Simulation summary

BaSrSnPbO₆ (space group F4̄3m) by GGA-PBE (remark: doubtful: it includes the strain energy of another functional's geometry) => Ba₂SnPbO₆–Sr₂SnPbO₆ mixing energy (Fm3̄m endmembers as reference) 3.073 meV/atom